DFT results

compound & space group & functional & remark & mixing enthalpy with respect to C2/c CuInW$_{2}$O$_{8}$ and C2/c CuGaW$_{2}$O$_{8}$ [meV/atom] \\
\hline
W$_{4}$GaInCu$_{2}$O$_{16}$ & C2 & DFT (LDA) & doubtful: it includes the strain energy of another functional's geometry & 9.651 \\